DFT results

formula; symmetry; functional; result
RaLa2SnOS; P4/nmm; r²SCAN+rVV10; "E_surf for the lowest-energy termination of the most easily formed face 0.39 J/m^2; work function Φ for the most stable facet and termination 2.07 eV"
orthorhombic Al20 Mo9 Zn7(133) slab; Fmmm, no. 69; r2SCAN; surface energy 2.0 J/m^2
rhombohedral Cu1 Pd2 Pt2; R-3m, no. 166; r2SCAN; average volume per atom 14 Å3/atom
orthorhombic Ba16 Ca1 O24 Pt7; Amm2, no. 38; HSE06; calculated energy gap 1.7 eV